DFT-r2SCAN run on Y5CuAg4 (P4/mmm) finished: reflectivity (450 nm) = 35 %, reflectivity (550 nm) = 38 %, reflectivity (633 nm) = 51 %, reflectivity (650 nm) = 54 %
DFT-r2SCAN run on Hf5ZnSn3 (P63/mcm) finished: reflectivity (450 nm) = 44 %, reflectivity (550 nm) = 49 %, reflectivity (633 nm) = 46 %, reflectivity (650 nm) = 46 %
DFT-r2SCAN run on SrMg8Rh4 (I4/mmm) finished: reflectivity (450 nm) = 47 %, reflectivity (550 nm) = 55 %, reflectivity (633 nm) = 57 %, reflectivity (650 nm) = 57 %
r2SCAN+rVV10 run on Ca8NiCu2 (C2/m) finished: reflectivity (450 nm) = 57 %, reflectivity (550 nm) = 68 %, reflectivity (633 nm) = 70 %, reflectivity (650 nm) = 70 %